Calculations on the surface step BH2OC(CH3)(CHC(CH3)(O))* → BHOC(CH3)(CHC(CH3)(O))* + H* on the Mo(111) surface with optB88-vdW//rev-vdW-DF2 (remark: the same calculation in rev-vdW-DF2 missed its lab check) yield a reaction barrier measured from the adsorbed reactant of 0.07 eV and an E_a,app (from the gas-phase reactant) of -2.79 eV.

Calculations on the reaction Ru(acac)(CO)2* → Ru(acac)(CO)* + CO* on Ru(10-15) (acac: acetylacetonate) with optB88-vdW//rev-vdW-DF2 (remark: the same calculation in rev-vdW-DF2 missed its lab check; the barrier may be too low, as DFT didn't follow the whole path) yield a reaction barrier measured from the adsorbed reactant of 0.34 eV.

Calculations on NHN* → NH* + N* on Rh(211) with rev-vdW-DF2 (remark: this method missed its lab check) yield a reaction barrier measured from the adsorbed reactant of 0.48 eV.

Calculations on SiHF_ads → SiH_ads + F_ads on silicon-terminated tetragonal MoSi2(112) with RPBE//rev-vdW-DF2 (remark: the surface itself rearranges) yield a reaction barrier measured from the adsorbed reactant of 0.59 eV.